{"compound": "CrAcSrO4", "space_group": "#107", "method": "r2SCAN", "shear modulus [GPa]": 84, "elastic modulus (E) [GPa]": 212}
{"compound": "Mn2Fe4GeSi", "space_group": "R-3m", "method": "r2SCAN", "shear modulus [GPa]": 79, "elastic modulus (E) [GPa]": 200}
{"compound": "Sr2Au3Si", "space_group": "Pmm2", "method": "r2SCAN", "shear modulus [GPa]": 25, "elastic modulus (E) [GPa]": 67}
{"compound": "TlNiS", "space_group": "P21/c", "method": "LDA", "shear modulus [GPa]": 19, "elastic modulus (E) [GPa]": 49}
{"compound": "FeMg3O4", "space_group": "#221", "method": "r2SCAN+U", "shear modulus [GPa]": 85, "elastic modulus (E) [GPa]": 218}
{"compound": "Ni2SbSe2", "space_group": "P63/mmc", "method": "r2SCAN+rVV10", "shear modulus [GPa]": 27, "elastic modulus (E) [GPa]": 70}
{"compound": "GaPtSr2", "space_group": "#160", "method": "r2SCAN+rVV10", "shear modulus [GPa]": 8, "elastic modulus (E) [GPa]": 21}
{"compound": "PdSiSe3", "space_group": "#12", "method": "r2SCAN", "shear modulus [GPa]": 8, "elastic modulus (E) [GPa]": 20}